Calculations on the ligand transfer F* + AlCl(CH3)2 → Cl* + AlF(CH3)2, which hands Cl to a top Hf atom (originally bonded to 6 F; already with 1 Cl in place of as many F) on HfF4(100) (1.52 nm² cell) with r2SCAN+rVV10 yield a product-state length of the new Cl-Hf bond of 2.63 Å.